Simulation summary

Calculations on Y2Cu7Al12 [P-3] with DFT-r2SCAN yield a R(450 nm) of 65 %, a R(550 nm) of 67 %, a R(633 nm) of 67 % and a R(650 nm) of 67 %.
Calculations on SrCa2LaTe4 [P2/m] with r2SCAN+rVV10 yield a R(450 nm) of 23 %, a R(550 nm) of 17 %, a R(633 nm) of 14 % and a R(650 nm) of 13 %.
Calculations on Zr4Ru7As6 [Im-3m] with DFT-r2SCAN yield a R(450 nm) of 52 %, a R(550 nm) of 53 %, a R(633 nm) of 47 % and a R(650 nm) of 48 %.
Calculations on Sr3PdAs4 [Immm] with r2SCAN+rVV10 yield a R(450 nm) of 33 %, a R(550 nm) of 32 %, a R(633 nm) of 33 % and a R(650 nm) of 33 %.
Calculations on LaScPt2Ga [I-4m2] with DFT-r2SCAN yield a R(450 nm) of 34 %, a R(550 nm) of 48 %, a R(633 nm) of 50 % and a R(650 nm) of 51 %.
Calculations on Ca2PtAlO6 [P21/c] with DFT-r2SCAN yield a R(450 nm) of 17 %, a R(550 nm) of 12 %, a R(633 nm) of 10 % and a R(650 nm) of 9 %.
Calculations on ZrTi5C6 [C2/m] with DFT-r2SCAN yield a R(450 nm) of 45 %, a R(550 nm) of 46 %, a R(633 nm) of 47 % and a R(650 nm) of 47 %.
Calculations on Nb2Se3 [C2/m] with r2SCAN+rVV10 yield a R(450 nm) of 30 %, a R(550 nm) of 35 %, a R(633 nm) of 41 % and a R(650 nm) of 41 %.
Calculations on pyrite-type RhTe2 with DFT-r2SCAN yield a R(450 nm) of 50 %, a R(550 nm) of 48 %, a R(633 nm) of 47 % and a R(650 nm) of 46 %.
Calculations on W2RhPt6 [C2/m] with DFT-r2SCAN yield a R(450 nm) of 64 %, a R(550 nm) of 65 %, a R(633 nm) of 66 % and a R(650 nm) of 66 %.
Calculations on CaPdGa2 [Cmcm] with DFT-r2SCAN yield a R(450 nm) of 54 %, a R(550 nm) of 50 %, a R(633 nm) of 57 % and a R(650 nm) of 57 %.
With DFT-r2SCAN, we obtain for IrZnIn [Pmmm] a R(450 nm) of 29 %, a R(550 nm) of 40 %, a R(633 nm) of 54 % and a R(650 nm) of 56 %.